{"compound": "amorphous In-Ga-Zn-O (In:Ga:Zn = 3:2:1)", "system": "Ga atom (bonded to 4 O at 1.83 to 1.90 Å), defect-free, melt-quenched sample 4", "method": "r2SCAN with semicore states", "remark": "such values missed their lab check; a learned potential made the glass", "quadrupole coupling C_Q of ⁷¹Ga [MHz]": 17.3}
{"compound": "(2×1)-reconstructed Si(100) surface with each dimer atom capped by a single H", "system": "etch step (*Si)2(*SiH)Si• + Br2(g) → (*Si)2(*SiH)SiBr + Br(g) (the dangling bond taking Br from Br2), 1.18 nm² supercell", "method": "r2SCAN+rVV10", "remark": "not checked against measurements; without the halogen atom's spin-orbit coupling", "reaction energy (from the separated reactants to the separated products) [eV]": -1.47, "reaction energy (from the separated reactants to the adsorbed products, before desorption) [eV]": -2.04}